modified-fluorite RuO2 | optB88-vdW | electronic density of states near the Fermi level (within about 0.4 eV) 0.549 states/eV per atom
L12 Al3Ti (Pm-3m) | hybrid DFT (HSE06) | average volume per atom 15.5 Å³/atom
Zr6Si2BC (Amm2), 2 + 2 superlattice | DFT (PBEsol) | enthalpy of formation -0.77 eV/atom
B2 AlIr | DFT (PBEsol) | average volume per atom 13.4 Å³/atom